Computed values

When BaHCl (barium hydride chloride) in P4/nmm, tetragonal is calculated with G0W0@r2SCAN, the offset of the lowest direct bandgap above the fundamental bandgap in one-shot GW before excitonic corrections is 0.00 eV.
When Ba₆V₂W₂O₁₇ (barium vanadium tungsten oxide) in R3̄m, rhombohedral is calculated with HSE06 hybrid DFT, the theoretical direct band gap is 4.23 eV.
When BaPo (barium polonide) in F4̄3m, cubic is calculated with HSEsol, the theoretical E_gap is 2.65 eV.
We ran DFT (PBE) on Cs₂PtSb₂ (cesium platinum antimonide) in Cmmm, orthorhombic and found that its crystallographic density D_x is 5.81 g/cc, its decomposition energy (negative if stable) is 39 meV/atom, its E_coh per atom is 2.93 eV per atom and its DOS at E_F is 0.78 per eV per atom.